Within LAK on r2SCAN geometries, a Zn atom (bonded to 4 O; 3.11 Å from the defect) at an O vacancy holding one H (charge -1; as H on metal; the missing O was bonded to 2 In and 1 Ga; nearest metals Ga at 1.9 Å, In at 2.0 Å, In at 3.1 Å, Zn at 3.1 Å and In at 3.8 Å) in InGaZnO4 in a low-density amorphous state at 4.75 g/cm³ (remark: such values missed their lab check; a learned potential made the glass; it may ionize in a larger cell; metals trap two of the electrons, and in HSE06 such forms are almost never as stable as charge +1; the sign means little, as η is near 1) is found to have a ⁶⁷Zn quadrupolar coupling constant C_Q of 22.3 MHz.